Simulation summary

Compound, System, Theory, Mean Bader charge on Ba atoms [e], Mean Bader charge on Hf atoms [e], Mean Bader charge on Zr atoms [e], Mean Bader charge on O atoms [e]
"orthorhombic antipolar Hf0.5Zr0.5O2 (space group No. 61, Pbca) containing barium on 3.12% of its cation sites and charge-balancing oxygen vacancies on 1.56% of its O sites", "epitaxially strained to the (001) plane of the polar phase at +1% biaxial strain, in its own lowest-energy orientation, single Zr16Hf15BaO63 SQS", r²SCAN+rVV10, 1.54, 2.73, 2.68, -1.35